Computed values

| formula | case | theory | remark | Ge-O bond distance [Å] | internuclear distance of the germanium-germanium bond [Å] | shortest surface–adsorbate Ge–O distance [Å] | longest Ge–O bond length to the adsorbate [Å] |
|---|---|---|---|---|---|---|---|
| Ge(100)-(2×1), with one OH and one H on each dimer, and every OH on the same side of the row | surface Ge atom (bonded to O and Ge, and to 2 O of the adsorbate; 1.2 Å below the adsorbate-free surface's top heavy atom) beside reacted O3 (split into O (on Ge) and O2 (on Ge)), coverage 0.78 per nm² | r²SCAN+rVV10 | other products may be lower | 1.79 | 2.39 | 1.75 | 1.81 |